Relaxed structures from a DFT study of an ordered monolayer of the amine C8H19N (R-NH2 → RNH2*, R = octyl) on bare tetragonal SrTiO3(001), TiO2-ended

They can include metastable forms, forms that only their symmetry keeps from distorting, and reference structures, such as a clean host or a free molecule. Many lattices were held, and may come from another functional. Learned potentials proposed many of the starting structures, and made any amorphous part.

A slab (24 C, 57 H, 3 N, 32 O, 8 Sr and 12 Ti atoms), relaxed in rev-vdW-DF2 with the first 20 atoms held:
136
Lattice="5.5023 0 0 0 11.0046 0 0 0 42" pbc="T T F"
O 1.368 1.44 1.019
O 4.113 1.425 1.011
O 1.376 4.192 1.007
O 4.133 4.176 1
O 1.368 6.943 1.019
O 4.113 6.927 1.011
O 1.376 9.694 1.007
O 4.133 9.678 1
Ti 2.747 2.672 1.094
Ti 5.495 5.42 1.092
Ti 2.747 8.175 1.094
Ti 5.495 10.922 1.092
Sr 5.501 2.709 2.84
Sr 2.739 5.46 2.839
Sr 5.501 8.211 2.84
Sr 2.739 10.963 2.839
O 5.492 0.015 2.94
O 2.755 2.787 2.94
O 5.492 5.518 2.94
O 2.755 8.289 2.94
O 1.528 1.24 4.883
O 4.284 1.547 4.93
Ti 2.746 2.703 4.943
O 1.22 3.995 4.908
O 3.97 4.308 4.948
Ti 5.489 5.447 4.934
O 1.524 6.749 4.89
O 4.276 7.058 4.947
Ti 2.741 8.197 4.933
O 1.22 9.501 4.888
O 3.972 9.804 4.939
Ti 5.49 10.956 4.884
Sr 2.757 0.035 6.934
O 2.727 2.724 6.88
O 0.049 5.511 6.896
O 2.675 8.257 6.899
Sr 5.49 8.258 6.945
O 0.045 10.981 6.861
Sr 5.489 2.793 6.979
Sr 2.741 5.515 6.997
Ti 0.009 0.066 8.691
O 1.366 1.339 8.808
O 4.143 1.299 8.842
Ti 2.724 2.821 8.816
O 4.12 4.059 8.808
Ti 5.491 5.627 8.811
O 4.099 6.833 8.821
Ti 2.74 8.379 8.815
O 4.144 9.593 8.792
O 1.386 4.082 8.882
O 1.353 6.857 8.948
O 1.37 9.62 8.964
H 5.371 4.019 10.665
H 2.917 0.296 10.934
N 5.374 4.992 11
H 3.984 2.321 11.067
N 2.959 2.364 11.088
H 2.758 7.15 11.088
H 5.039 8.012 11.063
N 2.961 8.155 11.056
H 1.354 1.034 11.237
H 1.899 5.039 11.337
H 4.456 5.203 11.403
C 2.414 1.068 11.542
H 2.181 8.654 11.497
H 4.4 9.562 11.613
H 2.679 3.124 11.715
C 4.252 8.471 11.689
C 0.979 5.265 11.91
H 0.993 6.348 12.114
C 2.522 0.797 13.045
H 0.829 3.417 13.035
H 4.664 0.406 13.117
C 4.325 8.013 13.147
C 0.94 4.501 13.234
H 4.192 6.913 13.186
H 2.171 10.764 13.222
H 0.988 7.997 13.339
H 1.804 1.444 13.588
H 4.207 2.034 13.643
H 3.08 4.386 13.556
C 3.9 0.97 13.689
H 3.464 8.439 13.698
H 0.034 4.8 13.798
C 0.109 8.384 13.888
H 0.223 9.484 13.909
C 2.18 4.761 14.087
H 2.326 5.854 14.187
C 3.891 0.509 15.15
H 3.659 10.431 15.183
H 5.469 6.741 15.287
C 0.128 7.837 15.318
H 0.532 0.3 15.395
H 1.957 3.048 15.394
C 2.125 4.138 15.48
H 2.275 7.695 15.55
H 3.054 1.009 15.676
H 4.259 3.955 15.77
C 5.183 0.771 15.923
H 5.394 1.858 15.931
H 4.767 8.252 15.874
H 1.247 4.542 16.021
C 1.413 8.129 16.093
H 1.59 9.221 16.12
C 3.39 4.4 16.296
H 3.581 5.49 16.331
H 4.918 10.169 17.35
C 5.133 0.251 17.362
H 1.199 6.488 17.488
C 1.393 7.579 17.521
H 1.766 0.038 17.61
H 3.131 2.762 17.686
C 3.327 3.851 17.72
H 3.53 7.366 17.753
H 4.282 0.72 17.895
H 5.457 3.642 17.999
H 0.54 8.02 18.073
C 0.918 0.499 18.15
H 1.127 1.585 18.172
H 2.462 4.299 18.248
C 2.687 7.835 18.295
H 2.898 8.921 18.307
C 4.602 4.107 18.525
H 4.81 5.194 18.544
H 0.658 9.88 19.584
C 0.865 10.962 19.578
H 2.439 6.221 19.743
C 2.643 7.304 19.728
H 4.304 2.491 19.958
C 4.523 3.572 19.954
H 1.816 0.121 20.11
H 0.068 0.449 20.16
H 3.596 7.474 20.254
H 1.848 7.798 20.31
H 5.466 3.725 20.501
H 3.721 4.073 20.521

A slab (24 C, 57 H, 3 N, 32 O, 8 Sr and 12 Ti atoms), relaxed in rev-vdW-DF2 with the first 20 atoms held:
136
Lattice="5.5023 0 0 0 11.0046 0 0 0 42" pbc="T T F"
O 1.368 1.44 1.019
O 4.113 1.425 1.011
O 1.376 4.192 1.007
O 4.133 4.176 1
O 1.368 6.943 1.019
O 4.113 6.927 1.011
O 1.376 9.694 1.007
O 4.133 9.678 1
Ti 2.747 2.672 1.094
Ti 5.495 5.42 1.092
Ti 2.747 8.175 1.094
Ti 5.495 10.922 1.092
Sr 5.501 2.709 2.84
Sr 2.739 5.46 2.839
Sr 5.501 8.211 2.84
Sr 2.739 10.963 2.839
O 5.492 0.015 2.94
O 2.755 2.787 2.94
O 5.492 5.518 2.94
O 2.755 8.289 2.94
O 4.285 1.564 4.906
Ti 2.78 2.684 4.938
O 1.22 3.996 4.929
O 3.959 4.317 4.91
Ti 5.501 5.427 4.936
O 1.522 6.756 4.916
O 4.275 7.07 4.912
Ti 2.771 8.191 4.887
O 1.201 9.499 4.907
O 3.943 9.817 4.893
Ti 5.489 10.93 4.934
O 1.522 1.25 4.956
O 2.797 2.77 6.906
O 5.48 5.514 6.882
Sr 0.022 8.226 6.943
O 2.733 8.299 6.861
O 5.411 10.972 6.888
Sr 0.06 2.722 6.972
Sr 2.773 5.452 6.963
Sr 2.774 11.002 6.98
O 4.054 6.852 8.747
Ti 2.814 8.242 8.695
O 1.323 1.349 8.784
Ti 2.89 2.741 8.829
O 1.32 4.143 8.81
Ti 0.083 5.524 8.809
O 1.329 9.604 8.821
Ti 0.092 10.979 8.806
O 4.08 1.35 8.92
O 4.099 4.108 8.948
O 1.333 6.904 8.908
O 4.055 9.589 8.946
H 1.232 3.083 10.552
N 2.084 2.705 10.998
N 5.337 5.642 11.075
H 0.097 7.691 11.134
H 4.675 10.209 11.109
N 5.464 10.866 11.072
H 1.927 1.713 11.189
H 3.924 7.159 11.152
H 4.648 4.905 11.258
H 2.051 10.794 11.296
H 5.138 0.781 11.384
H 0.736 5.364 11.472
C 4.914 6.955 11.589
H 1.215 9.303 11.654
C 1.149 10.393 11.801
H 2.717 4.484 11.891
C 2.47 3.449 12.197
H 4.571 2.914 12.317
C 3.651 2.811 12.927
H 1.626 3.527 12.918
H 3.463 1.724 13.02
C 4.87 7.096 13.112
H 1.526 7.131 13.339
H 4.653 8.157 13.346
C 1.155 10.742 13.288
H 1.094 0.838 13.405
H 4.016 6.519 13.518
H 3.305 10.553 13.501
H 0.782 5.576 13.74
C 0.646 6.671 13.835
H 0.241 10.336 13.763
H 2.402 9.115 13.983
C 2.388 10.22 14.027
H 4.028 4.491 14.248
C 3.848 3.402 14.325
H 0.441 2.935 14.642
H 2.898 3.296 14.885
C 4.969 2.761 15.141
H 4.831 1.662 15.163
C 0.641 7.035 15.32
H 0.6 8.136 15.432
H 2.473 0.776 15.525
C 2.442 10.674 15.486
H 2.776 6.847 15.616
H 5.211 6.652 15.782
H 4.571 10.394 15.768
H 1.864 5.38 15.985
H 1.501 10.382 15.992
C 1.842 6.484 16.087
H 3.593 8.996 16.224
C 3.625 10.102 16.266
C 5.028 3.292 16.574
H 5.125 4.395 16.554
H 1.63 2.945 16.948
H 4.059 3.085 17.071
H 0.586 1.594 17.403
C 0.655 2.699 17.415
C 1.845 6.852 17.57
H 1.847 7.955 17.678
C 3.666 10.553 17.726
H 3.706 0.655 17.769
H 3.97 6.63 17.882
H 0.901 6.507 18.035
H 0.286 10.27 18.02
H 3.039 5.165 18.198
H 2.719 10.267 18.225
C 3.03 6.263 18.335
H 4.808 8.866 18.448
C 4.842 9.969 18.51
C 0.651 3.191 18.864
H 0.691 4.296 18.873
H 2.778 2.923 19.27
H 5.19 2.919 19.334
H 1.776 1.523 19.714
C 1.804 2.625 19.693
C 3.01 6.596 19.825
H 3.021 7.686 19.989
C 4.861 10.406 19.973
H 4.921 0.499 20.06
H 2.101 6.198 20.307
H 3.88 6.169 20.349
H 0.217 9.978 20.515
H 3.944 10.085 20.494
H 1.77 2.982 20.734

A slab (24 C, 57 H, 3 N, 32 O, 8 Sr and 12 Ti atoms), relaxed in rev-vdW-DF2 with the first 20 atoms held:
136
Lattice="-5.5023 5.5023 0 -5.5023 -5.5023 0 0 0 42" pbc="T T F"
O -6.892 -4.077 1.011
O -4.134 -4.062 1.019
O -9.629 -1.311 1.007
O -6.871 -1.326 1
O -4.126 -1.31 1.007
O -1.369 -1.326 1
O -6.892 1.425 1.011
O -4.134 1.44 1.019
Ti -5.509 -0.082 1.092
Ti -8.258 2.672 1.094
Ti -2.755 2.672 1.094
Ti -5.51 5.42 1.092
Sr -5.503 -2.794 2.84
Sr -8.266 -0.042 2.839
Sr -2.763 -0.042 2.839
Sr -5.503 2.709 2.84
O -5.512 -5.487 2.94
O -8.249 -2.715 2.94
O -2.747 -2.715 2.94
O -5.512 0.015 2.94
O -6.728 -3.967 4.921
O -4.277 -1.513 4.919
O -7.039 -1.21 4.887
O -1.533 -1.206 4.888
Ti -5.522 -0.048 4.932
O -3.987 1.244 4.938
O -9.479 1.25 4.949
O -6.733 1.543 4.912
Ti -8.255 2.709 4.897
Ti -2.754 2.726 4.931
O -4.278 3.991 4.914
Ti -5.537 5.46 4.937
O -8.214 -2.725 6.882
O -5.559 -0.053 6.879
Sr -2.78 0.021 6.944
O -8.179 2.808 6.878
Sr -5.485 2.755 6.949
O -5.533 5.443 6.895
Sr -5.526 -2.761 6.976
Sr -8.277 -0.006 6.963
Ti -2.815 -2.752 8.712
O -4.165 1.378 8.74
O -4.114 -4.086 8.765
Ti -8.229 -2.639 8.81
Ti -0.122 -0.036 8.821
Ti -5.49 0.106 8.793
O -1.398 1.299 8.842
O -6.83 -1.46 8.912
O -9.564 -1.364 8.854
O -4.053 -1.361 8.855
O -6.9 1.325 8.881
O -6.809 4.058 8.987
H -9.565 -0.05 10.83
H -2.683 1.276 10.817
H -5.859 -1.189 10.923
H -5.001 -4.207 11.001
N -5.441 -0.256 11.017
N -10.53 0.27 10.989
H -4.034 2.224 11
N -3.009 2.233 11.003
H -4.456 -0.371 11.278
H -7.25 0.558 11.638
H -5.894 1.661 11.742
C -6.187 0.611 11.933
H -5.542 4.099 12.126
H -6.843 -2.811 12.167
C -7.941 -2.686 12.219
H -8.132 -1.597 12.196
H -1.207 -0.082 12.191
C -5.625 5.199 12.197
H -9.401 -0.01 13.446
C -5.995 0.262 13.405
H -5.058 -4.18 13.494
C -10.484 0.216 13.484
H -2.79 1.141 13.544
C -2.97 2.233 13.533
H -6.351 -0.766 13.585
H -4.912 0.245 13.63
H -4.068 2.369 13.559
H -7.778 1.239 14.169
H -6.344 2.26 14.157
C -6.689 1.228 14.363
H -6.754 -2.758 14.75
H -8.036 -1.54 14.745
C -7.854 -2.631 14.777
H -1.156 -0.172 14.811
H -5.425 4.064 14.808
C -5.564 5.16 14.782
C -6.423 0.88 15.826
H -5.036 -4.122 15.978
H -6.78 -0.146 16.024
H -9.322 0.099 15.969
C -10.413 0.279 16.017
H -5.33 0.844 15.993
H -2.747 1.233 16.148
C -2.885 2.331 16.107
H -3.976 2.506 16.158
H -6.748 2.875 16.597
H -8.154 1.824 16.732
C -7.054 1.84 16.833
H -6.62 -2.661 17.249
C -7.717 -2.521 17.318
H -7.883 -1.428 17.275
H -1.038 -0.113 17.39
H -5.261 4.169 17.413
C -5.441 5.259 17.351
C -6.662 1.507 18.273
H -5.561 1.557 18.368
H -4.949 -3.974 18.492
H -9.21 0.271 18.529
H -6.924 0.454 18.491
C -10.303 0.433 18.563
H -2.581 1.372 18.728
C -2.707 2.471 18.672
H -3.793 2.658 18.759
H -7.097 3.469 19.063
H -8.398 2.306 19.288
C -7.301 2.416 19.323
H -6.404 -2.54 19.757
H -7.634 -1.276 19.791
C -7.493 -2.371 19.853
C -10.843 -0.069 19.903
H -0.934 0.08 19.931
H -5.182 4.343 19.964
C -6.796 2.124 20.735
H -5.706 2.272 20.806
H -6.997 1.079 21.022
H -4.817 -3.809 21.089
C -10.202 0.597 21.118
C -7.977 -2.869 21.213
H -9.123 0.381 21.165
H -2.356 1.541 21.305
H -3.542 2.864 21.364
H -7.273 2.774 21.486
H -7.418 -2.402 22.038
H -10.653 0.238 22.056

A slab (8 C, 19 H, 1 N, 16 O, 4 Sr and 6 Ti atoms), relaxed in rev-vdW-DF2 with the first 10 atoms held:
54
Lattice="5.5023 0 0 0 5.5023 0 0 0 42" pbc="T T F"
O 1.368 1.44 1.019
O 4.113 1.425 1.011
O 1.376 4.192 1.007
O 4.133 4.176 1
Ti 2.747 2.672 1.094
Ti 5.495 5.42 1.092
Sr 5.501 2.709 2.84
Sr 2.739 5.46 2.839
O 5.492 0.015 2.94
O 2.755 2.787 2.94
Ti 5.428 0.001 4.896
O 1.562 1.213 4.861
O 4.315 1.545 4.889
Ti 2.676 2.709 4.95
O 1.249 3.984 4.944
O 4.007 4.288 4.974
O 0.049 0.103 6.873
O 2.743 2.669 6.894
Sr 5.431 2.766 6.964
Sr 2.696 5.47 6.974
Ti 5.42 0.009 8.712
Ti 2.633 2.705 8.843
O 1.393 4.118 8.805
O 4.173 4.16 8.76
O 4.182 1.391 8.897
O 1.416 1.346 8.976
H 3.94 3.528 10.841
N 3.063 3.026 11.02
H 0.501 2.561 11.207
H 1.864 4.711 11.19
H 3.297 2.141 11.48
C 2.118 3.836 11.811
C 0.87 3.023 12.142
H 0.087 3.712 12.507
H 5.071 0.54 12.681
H 2.585 4.201 12.749
H 1.924 1.267 12.886
C 1.121 1.957 13.211
C 5.39 1.125 13.567
H 4.546 1.8 13.81
H 1.496 2.452 14.128
H 4.175 4.178 14.252
H 1.01 5.044 14.527
C 0.138 0.187 14.75
C 4.445 4.811 15.119
H 3.561 5.448 15.317
H 0.428 0.793 15.631
H 3.264 2.353 15.831
H 0.094 3.29 16.133
C 4.704 3.914 16.33
C 3.515 3.018 16.674
H 2.618 3.619 16.9
H 4.96 4.546 17.2
H 3.722 2.382 17.55

A slab (8 C, 19 H, 1 N, 16 O, 4 Sr and 6 Ti atoms), relaxed in rev-vdW-DF2 with the first 10 atoms held:
54
Lattice="5.5023 0 0 0 5.5023 0 0 0 42" pbc="T T F"
O 1.368 1.44 1.019
O 4.113 1.425 1.011
O 1.376 4.192 1.007
O 4.133 4.176 1
Ti 2.747 2.672 1.094
Ti 5.495 5.42 1.092
Sr 5.501 2.709 2.84
Sr 2.739 5.46 2.839
O 5.492 0.015 2.94
O 2.755 2.787 2.94
O 1.528 1.251 4.929
O 4.297 1.574 4.881
Ti 2.772 2.664 4.95
O 3.954 4.326 4.902
Ti 5.476 5.422 4.896
O 1.211 4.01 4.959
O 5.419 0.053 6.877
O 2.811 2.749 6.897
Sr 0.02 2.704 6.98
Sr 2.727 5.432 6.971
Ti 5.489 5.424 8.717
O 1.373 1.402 8.827
Ti 2.785 2.636 8.847
O 1.343 4.18 8.779
O 4.112 4.185 8.889
O 4.143 1.417 8.966
H 2.009 3.959 10.856
N 2.504 3.078 11.032
H 2.969 0.521 11.247
H 0.817 1.885 11.228
H 3.398 3.306 11.478
C 1.696 2.144 11.84
C 2.508 0.898 12.18
H 1.818 0.117 12.549
H 4.985 5.092 12.729
H 1.339 2.623 12.775
H 4.269 1.95 12.917
C 3.575 1.152 13.247
C 4.402 5.421 13.614
H 3.723 4.582 13.864
H 3.082 1.537 14.162
H 1.34 4.193 14.303
H 0.494 1.039 14.559
C 5.345 0.174 14.792
C 0.713 4.478 15.17
H 0.07 3.602 15.381
H 4.744 0.477 15.672
H 3.17 3.285 15.885
H 2.249 0.124 16.166
C 1.619 4.741 16.374
C 2.507 3.548 16.727
H 1.899 2.658 16.96
H 0.993 5.011 17.245
H 3.145 3.758 17.6

A slab (8 C, 19 H, 1 N, 16 O, 4 Sr and 6 Ti atoms), relaxed in rev-vdW-DF2 with the first 10 atoms held:
54
Lattice="5.5023 0 0 0 5.5023 0 0 0 42" pbc="T T F"
O 1.368 1.44 1.019
O 4.113 1.425 1.011
O 1.376 4.192 1.007
O 4.133 4.176 1
Ti 2.747 2.672 1.094
Ti 5.495 5.42 1.092
Sr 5.501 2.709 2.84
Sr 2.739 5.46 2.839
O 5.492 0.015 2.94
O 2.755 2.787 2.94
O 1.535 1.242 4.878
O 4.29 1.557 4.934
Ti 2.727 2.685 4.948
O 1.223 4 4.891
Ti 5.475 5.441 4.89
O 3.978 4.313 4.952
O 0.085 0.016 6.87
O 2.702 2.752 6.891
Sr 5.458 2.745 6.961
Sr 2.727 5.502 6.976
Ti 5.439 0.01 8.704
O 4.169 1.338 8.801
Ti 2.64 2.782 8.842
O 4.184 4.112 8.774
O 1.4 1.378 8.909
O 1.416 4.151 8.932
H 3.6 1.666 10.872
N 3.057 2.522 11.036
H 4.706 3.773 11.136
H 2.551 5.106 11.125
H 2.201 2.259 11.534
C 3.845 3.522 11.777
C 3.007 4.761 12.072
H 3.683 0.055 12.433
H 0.533 0.585 12.61
H 4.235 3.102 12.727
H 1.237 3.722 12.805
C 1.934 4.516 13.136
C 1.112 0.254 13.496
H 1.795 1.089 13.748
H 2.422 4.134 14.055
H 4.187 1.506 14.183
H 5.011 4.651 14.442
C 0.166 0.008 14.675
C 4.808 1.213 15.052
H 5.459 2.083 15.267
H 0.765 5.203 15.555
H 2.374 2.442 15.761
H 3.251 0.081 16.033
C 3.894 0.955 16.25
C 3.022 2.159 16.607
H 3.642 3.036 16.857
H 4.511 0.67 17.122
H 2.371 1.95 17.471
